Calculated properties

A neutral H interstitial in AlB2-type MnB2 (space group P6/mmm) (24-atom cell) was studied in LAK, where its density of electronic states g(E) within roughly 0.4 eV on either side of the Fermi level equals 0.220 states/eV per atom, its spin polarization near EF equals 3.86 %, its net spin magnetic moment per cell equals 0.248 Bohr magnetons and its largest single-site spin moment (m_max) equals 3.194 Bohr magnetons.
CSi3 (space group Pm) was studied in r2SCAN, where its density of electronic states g(E) within roughly 0.4 eV on either side of the Fermi level equals 0.158 states/eV per atom.
Al substituting for Si (site 3 of 3) in Sn2Ge3Si3 (space group P3m1) (16.7% Al) was studied in RPBE, where its density of electronic states g(E) within roughly 0.4 eV on either side of the Fermi level equals 0.115 states/eV per atom.
Zn substituting for In in AlIn (space group R-3m) (1 in 16) was studied in PBEsol (remark: doubtful: the k-mesh, or the interpolation on it, may be too coarse), where its density of electronic states g(E) within roughly 0.4 eV on either side of the Fermi level equals 0.353 states/eV per atom.
Zn substituting for In (3-fold site) in In2CTe (space group R3m) (7.14% Zn) was studied in PBEsol, where its density of electronic states g(E) within roughly 0.4 eV on either side of the Fermi level equals 0.134 states/eV per atom.
Ti2NbCN2 (space group Amm2) was studied in PBEsol (remark: doubtful: it relaxed to a cell whose proportions differ from the given one's by over 8%), where its density of electronic states g(E) within roughly 0.4 eV on either side of the Fermi level equals 0.370 states/eV per atom.
Within PBE, NiPt2Fe3 (space group C2/m) is found to have a density of electronic states g(E) within roughly 0.4 eV on either side of the Fermi level of 0.967 states/eV per atom, a spin polarization near EF of -54.04 %, a largest single-site spin moment (m_max) of 2.845 Bohr magnetons and a ΔE_mix vs. R-3m NiFe and R-3m PtFe of -7.058 meV atom⁻¹.
Ge5C (space group I-4m2) was studied in PBEsol, where its density of electronic states g(E) within roughly 0.4 eV on either side of the Fermi level equals 0.142 states/eV per atom.